Formula, Symmetry, Functional, Crystal elongation from the Wulff construction, Flatness of the Wulff construction, Dominant facet family's share of the equilibrium crystal shape (ECS) area [%], ⟨γ⟩_Wulff [J/m^2], Formation energy of a 5-nanometer particle [eV/atom], ECS sphericity
Th2Co2Tl, No. 65, r2SCAN+rVV10, 1.06, 1.193, 33, 1.39, 0.029, 0.94